arsenopyrite-type IrN2: calculated and measured properties

### Bulk modulus
| source | value | notes |
|---|---|---|
| r²SCAN | 367 GPa | calculated |
| experiment | 428 GPa | - |